Within DFT-r2SCAN, an O atom (bonded to 2 In and 2 Zn; 3.67 Å from the defect) at an O vacancy holding one H (charge -1; as H on metal; the missing O was bonded to 3 In; nearest metals In at 1.6 Å, In at 2.1 Å, In at 2.2 Å, Ga at 2.9 Å and Ga at 3.5 Å) in InGaZnO$_4$ (amorphous, quench rate = 3 K/ps) (remark: such values missed their lab check; a learned potential made the glass; metals trap two of the electrons, and in HSE06 such forms are almost never as stable as charge +1; the sign means little, as η is near 1) is found to have a ¹⁷O quadrupolar coupling constant C_Q of 1.69 MHz and an electric field gradient asymmetry parameter of 1.